DFT results

WSSe (#8), freestanding sheet, 1 ML; PET-MAD-S 1.6+D3(BJ) (machine-learned potential); energy of cleavage: 0.43 J/m²
carbon (C) (#69), freestanding sheet, 1 ML; GGA-PBE (remark: doubtful: it includes the strain energy of another functional's geometry); energy of cleavage: -0.06 J/m²
WMoO6 (#38), freestanding sheet, 2 monolayers; rev-vdW-DF2; energy of cleavage: 0.30 J/m²
InGaS2 (#160), freestanding sheet, 1 ML; PBE+D3(BJ); energy of cleavage: 0.29 J/m²